| crystal | method | remark | work of separation per unit area [J/m²] |
|---|---|---|---|
| hexagonal YSi$_{2}$(10$\bar{1}$0)/tetragonal Cu$_{2}$ZnSnSe$_{4}$(100) interface | r2SCAN+rVV10 | this method failed a lab check: work of separation | 1.19 |